Computed values

Calculations on interstitial B in 4H-SiC (P63mc) (4H polytype, charge +1, no free-carrier scattering, averaged over directions) with HSE06 (partly with r2SCAN force constants) + T-matrix and Boltzmann transport (remark: the same calculation in r2SCAN missed its lab check on dopants that give free carriers; the defect's scattering is probably a little low; from a small supercell, whose images affect the defect strongly) yield a lattice thermal conductivity κ_L (300 K, 1e17 defects/cm³) of 471 W m-1 K-1, a 300 K lattice thermal conductivity at a defect density of 1E18 cm-3 of 465 W m-1 K-1, a lattice thermal conductivity κ_l (300 K, 1e19 defects/cm³) of 422 W m-1 K-1, a κ_ph (T = 300 K, N_def = 1 × 10²⁰ cm⁻³) of 285 W m-1 K-1 and a lattice thermal conductivity κ_L (300 K, 1e21 defects/cm³) of 146 W m-1 K-1.
With r2SCAN + T-matrix and Boltzmann transport, we obtain for interstitial F in zinc-blende BP (F-43m) (charge +1, no free-carrier scattering, 1e20 defects/cm³) (remark: this method missed its lab check on dopants that give free carriers; rough, as an atom is too loosely held to be harmonic; its structure depends on the supercell's size) a lattice thermal conductivity at 300 K with defect scattering from force-constant changes only (defect mass neglected) of 252 W m-1 K-1.